Simulation summary

formula & symmetry & experiment & method & result \\
\hline
Ba4Ti3O10 & Fmm2 & - & r²SCAN+rVV10 & ρ_calc 6.04 g cm⁻³; E_hull (compound itself excluded from the hull) 0 meV atom⁻¹; cohesion energy 6.50 eV atom⁻¹ \\
D023 MnPd3 & - & - & DFT (r2SCAN) & ρ_calc 10.44 g cm⁻³; E_hull (compound itself excluded from the hull) -4 meV atom⁻¹; cohesion energy 4.24 eV atom⁻¹; electronic density of states at the Fermi level N(E_F) 0.77 per eV per atom \\
HfZr5N6 & P63/mcm & - & DFT-PBEsol & ρ_calc 8.47 g cm⁻³; E_hull (compound itself excluded from the hull) 0 meV atom⁻¹; electronic density of states at the Fermi level N(E_F) 0.11 per eV per atom \\
Sc2Cr3Si4 & P41212 & - & DFT (r2SCAN) & ρ_calc 4.56 g cm⁻³; E_hull (compound itself excluded from the hull) -13 meV atom⁻¹; cohesion energy 4.66 eV atom⁻¹; electronic density of states at the Fermi level N(E_F) 0.20 per eV per atom \\
CsCeMnO3 & Cmcm & - & r²SCAN+U & ρ_calc 5.11 g cm⁻³; E_hull (compound itself excluded from the hull) 66 meV atom⁻¹ \\
Al2TeS2 & Cc & - & DFT (r2SCAN) & ρ_calc 3.23 g cm⁻³; E_hull (compound itself excluded from the hull) 76 meV atom⁻¹; cohesion energy 4.03 eV atom⁻¹ \\
wurtzite CdTe & - & density 5.9 g/cm³ (wurtzite, 300 K); CdTe (F-43m): cohesive energy 96 kcal/mol (four-coordinate structure) & r²SCAN+rVV10 & ρ_calc 5.75 g cm⁻³; E_hull (compound itself excluded from the hull) -285 meV atom⁻¹; cohesion energy 2.43 eV atom⁻¹ \\
La2CoSi & R3m & - & DFT (r2SCAN) & ρ_calc 5.42 g cm⁻³; E_hull (compound itself excluded from the hull) 56 meV atom⁻¹; cohesion energy 4.75 eV atom⁻¹; electronic density of states at the Fermi level N(E_F) 0.67 per eV per atom \\
Hg3Se2Cl2 & I2_13 & density 7.65 g/cm³ (cubic, X-ray density) & r²SCAN+rVV10 & ρ_calc 7.42 g cm⁻³; E_hull (compound itself excluded from the hull) -61 meV atom⁻¹; cohesion energy 2.05 eV atom⁻¹ \\
CuAlGeS4 & I-4 & CuAlGeS4 (tetragonal): density 3.35 g/cm³ (directly measured density) & DFT (r2SCAN) & ρ_calc 3.39 g cm⁻³; E_hull (compound itself excluded from the hull) 0 meV atom⁻¹; cohesion energy 4.04 eV atom⁻¹ \\
AlSi6As & R3m & - & r²SCAN+rVV10 & ρ_calc 2.68 g cm⁻³; E_hull (compound itself excluded from the hull) 163 meV atom⁻¹; cohesion energy 4.45 eV atom⁻¹ \\
CaAg2GeSe4 & P-42m & - & DFT (r2SCAN) & ρ_calc 4.81 g cm⁻³; E_hull (compound itself excluded from the hull) 111 meV atom⁻¹; cohesion energy 3.38 eV atom⁻¹ \\
RbTlO2 & R-3m & - & DFT (r2SCAN) & ρ_calc 7.94 g cm⁻³; E_hull (compound itself excluded from the hull) -65 meV atom⁻¹; cohesion energy 3.25 eV atom⁻¹ \\
manganese zinc carbide Mn3ZnC & Pm-3m & - & DFT (r2SCAN) & ρ_calc 6.43 g cm⁻³; E_hull (compound itself excluded from the hull) -26 meV atom⁻¹; cohesion energy 3.87 eV atom⁻¹; electronic density of states at the Fermi level N(E_F) 0.38 per eV per atom \\
RbBiO2 & C2/c & - & DFT (r2SCAN) & ρ_calc 6.34 g cm⁻³; E_hull (compound itself excluded from the hull) -27 meV atom⁻¹; cohesion energy 3.64 eV atom⁻¹ \\
hafnium molybdenum nitride HfMoN & P4/nmm & - & DFT (r2SCAN) & ρ_calc 12.15 g cm⁻³; E_hull (compound itself excluded from the hull) 35 meV atom⁻¹; cohesion energy 6.87 eV atom⁻¹; electronic density of states at the Fermi level N(E_F) 0.35 per eV per atom \\
ordered CdSe0.25S0.75 & Pmn2_1 & - & r²SCAN+rVV10 & ρ_calc 5.02 g cm⁻³; E_hull (compound itself excluded from the hull) 2 meV atom⁻¹; cohesion energy 2.93 eV atom⁻¹ \\
NiTaO4 & I41md & - & DFT (r2SCAN) & ρ_calc 7.93 g cm⁻³; E_hull (compound itself excluded from the hull) 55 meV atom⁻¹; cohesion energy 6.19 eV atom⁻¹ \\
CH2ClF & P2_1 & - & rev-vdW-DF2 & ρ_calc 1.70 g cm⁻³; E_hull (compound itself excluded from the hull) 226 meV atom⁻¹ \\
Mg3Al2Se6 & R-3m & - & DFT (r2SCAN) & ρ_calc 3.92 g cm⁻³; E_hull (compound itself excluded from the hull) 22 meV atom⁻¹; cohesion energy 3.76 eV atom⁻¹ \\
sodium cobalt oxide Na2CoO3 & Cmc2_1 & - & DFT (r2SCAN) & ρ_calc 3.04 g cm⁻³; E_hull (compound itself excluded from the hull) 19 meV atom⁻¹; cohesion energy 4.01 eV atom⁻¹ \\
hafnium cobalt copper germanide Hf2CoCuGe2 & P3m1 & - & DFT (r2SCAN) & ρ_calc 11.05 g cm⁻³; E_hull (compound itself excluded from the hull) 13 meV atom⁻¹; cohesion energy 5.43 eV atom⁻¹; electronic density of states at the Fermi level N(E_F) 0.11 per eV per atom \\
AuBe5-type ZrNi5 & F-43m & - & DFT (r2SCAN) & ρ_calc 8.70 g cm⁻³; E_hull (compound itself excluded from the hull) 0 meV atom⁻¹; cohesion energy 5.11 eV atom⁻¹; electronic density of states at the Fermi level N(E_F) 0.67 per eV per atom \\
Zr-Pd-Bi compound Zr3Pd4Bi4 & P-43m & - & DFT (r2SCAN) & ρ_calc 9.53 g cm⁻³; E_hull (compound itself excluded from the hull) 34 meV atom⁻¹; cohesion energy 4.44 eV atom⁻¹ \\